At the PBEsol+DMFT level, Mg at the Zn position (Mg(Zn)) in LiNbO3-type ZnTiO₃ (substitution level 1/8) shows a largest lasting moment of a d shell in the paramagnet of 0.025 μB and a largest instantaneous moment of a d shell of 1.168 μB. At the PBEsol+DMFT level, a neutral C vacancy (site 4 of 4) in WMo3C2 in P2 (24-atom cell) shows a largest lasting moment of a d shell in the paramagnet of 0.110 μB and a largest instantaneous moment of a d shell of 1.767 μB. According to PBEsol+DMFT, Hg at the Ga position (Hg(Ga)) in orthorhombic V₃Mn₄Ga in Pmmm (substitution level 1/4) has a largest lasting moment of a d shell in the paramagnet of 1.418 μB and a largest instantaneous moment of a d shell of 2.449 μB. At the PBEsol+DMFT level, hexagonal Ta₂NbVN₄(11-20) in P-6m2 (4.3 Å slab) shows a largest lasting moment of a d shell in the paramagnet of 0.446 μB, a largest instantaneous moment of a d shell of 1.821 μB and a mass enhancement of the quasiparticles of 1.210. At the PBEsol+DMFT level, orthorhombic Pt₈CoAuZn₆ in Cmmm shows a largest lasting moment of a d shell in the paramagnet of 1.911 μB and a largest instantaneous moment of a d shell of 2.005 μB. According to PBEsol+DMFT, N substituting for O (site 1 of 2) in LiGaMn2O6 in R3 (16.7% N) has a largest lasting moment of a d shell in the paramagnet of 2.870 μB and a largest instantaneous moment of a d shell of 3.106 μB. At the PBEsol+DMFT level, As at the S position (As(S)) (site 5 of 8) in triclinic MoV₃S₈ in P1 (substitution level 1/16) shows a largest lasting moment of a d shell in the paramagnet of 0.584 μB and a largest instantaneous moment of a d shell of 1.861 μB. According to PBEsol+DMFT, N at the O position (N(O)) in rhombohedral Li₈NbO₆ in R-3 (with 16.7% nitrogen) has a largest lasting moment of a d shell in the paramagnet of 0.000 μB and a largest instantaneous moment of a d shell of 1.451 μB. At the PBEsol+DMFT level, Cd substituting for Si in C40 CrSi2 in P6222 (1 in 18) shows a largest lasting moment of a d shell in the paramagnet of 0.324 μB and a largest instantaneous moment of a d shell of 1.889 μB. According to PBEsol+DMFT, the neutral H interstitial (Hᵢ) in hexagonal W₂Rh₃Co₃ in P-6m2 (24-atom supercell) has a largest lasting moment of a d shell in the paramagnet of 0.309 μB and a largest instantaneous moment of a d shell of 1.496 μB. According to PBEsol+DMFT, rhombohedral CoPd in R-3m has a largest lasting moment of a d shell in the paramagnet of 1.320 μB, a largest instantaneous moment of a d shell of 1.829 μB and a mass enhancement of the quasiparticles of 2.880. According to PBEsol+DMFT, NbPtSi in Pnma has a largest lasting moment of a d shell in the paramagnet of 0.134 μB, a largest instantaneous moment of a d shell of 1.742 μB and a mass enhancement of the quasiparticles of 1.098.